First-principles data

Q: What does r2SCAN give for Fe3Al8 (C2/c)?
A: The density is 4.27 g/cm3, the signed distance to the hull of all other phases (positive above) is 10 meV/atom, the cohesive energy (E_coh) is 4.11 eV atom⁻¹ and the density of states at the Fermi level is 0.25 per eV per atom.

Task: estimate the r2SCAN result for Hg₂AgPu₅ (Cmmm, #65).
Answer: maximum magnetic moment on an individual atom 5.71 Bohr magnetons, volume magnetization μ_0M 1.72 T, absolute DOS spin polarization at E_F 47 % and energy of the lowest non-ferromagnetic order relative to the ferromagnetic state 33 meV per magnetic atom